Formula; Symmetry; Theory; Result
K3InV2O8; P-3m1; r²SCAN; "m* of holes parallel to the (001) plane 3.0 m0; hole mass parallel to the c-axis 3.6 m0"
La2CuTiSe5; Cmc2_1; r²SCAN; "effective hole mass parallel to a 1.8 m0; hole mass parallel to the c-axis 5.1 m0; hole effective mass along the b axis 20 m0"
K2UMoO6; I4/mmm; r2SCAN+U; "m* of holes parallel to the (001) plane 4.8 m0; hole mass parallel to the c-axis 3.3 m0"
LiVN2; I-42d; r²SCAN; "m* of holes parallel to the (001) plane 1.6 m0; hole mass parallel to the c-axis 2.1 m0"